Computed values

DFT-PBEsol gives intermetallic AgZn5 (space group Cmmm) a V/N of 14 A^3/atom. DFT-PBEsol gives PtCoNiSi6 (platinum cobalt nickel silicide) (space group Imm2) a density of states within about 0.2 eV of the Fermi energy of 0.152 states/eV per atom. PBEsol+SOC gives Cd6Cu (space group R-3) a density of states within about 0.2 eV of the Fermi energy of 0.292 states/eV per atom. evGW@r2SCAN predicts that GaAgSO (space group C2) (remark: doubtful: a label or description may not fit the structure that was computed) has a median photon energy of the optical transitions of 7.621 eV. DFT (r2SCAN) predicts that BaCo4InO7 (barium cobalt indium oxide) (space group F-43m) has a maximum local spin moment of 2.697 μ_B. r2SCAN-L gives CuSbTe (space group Pmn21) a density of states within about 0.2 eV of the Fermi energy of 0.383 states/eV per atom. DFT-PBEsol gives Cu2ZnSiS4 (copper zinc silicon sulfide) (space group Pmn21) (uniaxially strained by +4.5% along [010]) a harmonic average of the effective mass of holes over crystal directions of 0.726 mₑ, an E_strained − E_unstrained of 10.43 meV per atom and a σ_uniaxial (tensile > 0) of 4.306 GPa. hybrid DFT (HSE06) gives intermetallic HfAu4Zn (space group F-43m) a calculated band-gap energy of 0.0 eV. DFT-PBEsol gives intermetallic YFeGa5 (space group P4/mmm) a density of 6.993 g/cm³, an average distance from each atom to its closest neighbor of 2.582 Å, an a of 4.161 Å, a cell parameter along the c axis of 6.766 Å and a ⟨d_NN⟩ (Y site, 14-fold coordination) of 3.018 Å. PBEsol+D3(BJ) predicts that SrGa2 (strontium digallide) (space group P6/mmm) (uniaxially strained by +3% along [1-100]) has a density of states within about 0.2 eV of the Fermi energy of 0.530 states/eV per atom, a mean Fermi velocity ⟨v_F⟩ of 4.827 10⁵ m/s and a σ_uniaxial (tensile > 0) of 3.136 GPa. DFT (LDA) gives Hf5Fe4Ge (space group P4/mmm) (remark: doubtful: it includes the strain energy of another functional's geometry) an enthalpy of formation of -0.4 eV/atom. DFT-PBEsol predicts that intermetallic Nb11Ru (space group Immm) has a density of states within about 0.4 eV of the Fermi energy of 1.088 states/eV per atom. DFT (r2SCAN) gives AgCNSe (space group Pnnm) ((010)-plane biaxial strain: -1.2%) an a of 7.182 Å, a b lattice parameter of 11.42 Å, a cell parameter along the c axis of 4.281 Å, a density of 4.026 g/cm³, an average distance from each atom to its closest neighbor of 1.583 Å and a smallest first-neighbour distance of nitrogen of 1.169 Å. DFT (r2SCAN) predicts that Cr5Fe (space group Cmmm) (remark: doubtful: two programs disagree under PBEsol) has a density of 6.990 g/cm³ and a ⟨d_NN⟩ (Cr site, 12-fold coordination) of 2.662 Å. DFT-PBEsol predicts that Ru3Ge (ruthenium germanide) (space group Pm-3m) has a magnetic moment of 0.1 μ_B/atom. DFT (LDA) gives AsCl3 (arsenic trichloride) (space group R-3) (P = 2 GPa) (remark: doubtful: it relaxed to a cell whose proportions differ from the given one's by over 8%) a V/N of 22 A^3/atom.